Computed values

With PBEsol+D3(BJ), we obtain for a (100)-oriented surface of BaAuZnGa$_2$ (I-4m2, no. 119) (6.9 Å film) a work function of 3.38 eV.
Calculations on a sheet of CaMnCl₄ (P2/m, No. 10) (2 layers thick) with rVV10 yield an electron affinity of 4.61 eV.
Calculations on the neutral Bi vacancy ($\mathrm{V_{Bi}}$) in Cu$_3$BiS$_4$ (I-42m, no. 121) (32-atom cell) with vdW-DF3-opt1 yield a density of states within about 0.4 eV of the Fermi level of 0.705 states/eV per atom.
Calculations on MgZnHg$_4$Se$_6$ (Cm, no. 8) with PBEsol yield a transverse speed of sound in a polycrystal of 1.510 km/s and an elastic Debye temperature of 168.1 K.
Calculations on a neutral interstitial N atom ($\mathrm{N_{i}}$) in Y$_8$Ge$_3$SbTe$_4$ (R-3m, no. 166) (32-atom cell) with r2SCAN yield a largest shift of a host atom of 0.423 Å.
Calculations on HfVBr6 (P-31m) with HLE16 yield a largest spin moment on one atom of 2.923 μB.
With HSE06, we obtain for a (001)-oriented surface of Ag$_3$Sn$_4$ (C2/m, no. 12) (11.1 Å film) a density of states within about 0.2 eV of the Fermi level of 0.294 states/eV per atom.
Calculations on Co$_5$NiGa$_6$ (Cmmm, no. 65) with SOGGA yield a magnetic moment of 0.14 μB/atom.
Calculations on a (001)-oriented surface of ScTi$_3$ (Pmmn, no. 59) (20.9 Å film) with r2SCAN yield a mean distance to the nearest neighbour of 2.869 Å, a distance between the film's outermost nuclei of 19.74 Å and a shortest distance between two atoms of 2.770 Å.
With PBEsol, we obtain for a Tl atom occupying a Cd lattice site ($\mathrm{Tl_{Cd}}$) (site 1 of 3) in MgCd$_2$Se$_3$ (C2/m, no. 12) (1 in 12) a calculated gap between filled and empty levels of 0.000 eV.
With r2SCAN, we obtain for barium nickel trioxide (P6₃mc, hexagonal) (remark: doubtful) a formation energy of -1.96 eV/atom.
Calculations on a (100)-oriented surface of BaAu$_2$GaGe (P4/nmm, no. 129) (6.9 Å film) with LDA (remark: doubtful: it includes the strain energy of another functional's geometry) yield a surface energy of 1.02 J/m2.